Computed values

compound	space group	method	result
Sr4GeAs4	No. 218	r2SCAN+rVV10	shear modulus 30 GPa; Young's modulus 74 GPa
LiCaGaN2	No. 14	r2SCANh	formation energy -0.87 eV per atom
CaCd7O8	No. 187	Meep, on r2SCAN with the gap of HSE06	efficiency of a flat lens's zone at 532 nm 23.3 %
NaFe4As2	R-3m	r2SCAN meta-GGA	density 5.75 g/cm³; energy above competing phases 5 meV/atom; cohesive energy 3.86 eV/atom; states at Fermi level 0.31 per eV per atom
Ag2MnGeTe4	No. 121	r2SCAN meta-GGA	calculated band gap 0.26 eV
Cu5Si2	No. 63	r2SCAN meta-GGA	formation energy 0.04 eV per atom
Sm4PdO7	No. 2	r2SCAN meta-GGA	formation energy -3.22 eV per atom
Li3VS4	No. 215	r2SCAN meta-GGA	lattice thermal conductivity along a at 300 K by the Boltzmann equation in r2SCAN 2.59 W/(m K); lattice thermal conductivity along b at 300 K by the Boltzmann equation in r2SCAN 2.59 W/(m K); lattice thermal conductivity along c at 300 K by the Boltzmann equation in r2SCAN 2.59 W/(m K); free path beyond which half of the heat is carried at 300 K by the Boltzmann equation in r2SCAN 27.7 nm; mean lattice thermal conductivity with one isotope of each element at 300 K by the Boltzmann equation in r2SCAN 2.60 W/(m K); share of the heat-carrying phonons' scattering that is by four-phonon collisions at 300 K by the Boltzmann equation in r2SCAN 37.4 %
SrTeO4	Pbcn	r2SCANh	magnetic moment 0.00 μB per atom
KLuO2	No. 166	HSE06 hybrid DFT	formation energy -2.82 eV per atom
(0 1 1) Pd5Ge surface	No. 12	r2SCAN meta-GGA	work function 4.80 eV
CuGeSiP3	No. 8	r2SCAN+rVV10	density 3.88 g/cm³; energy above competing phases 6 meV/atom; cohesive energy 4.14 eV/atom; states at Fermi level 0.04 per eV per atom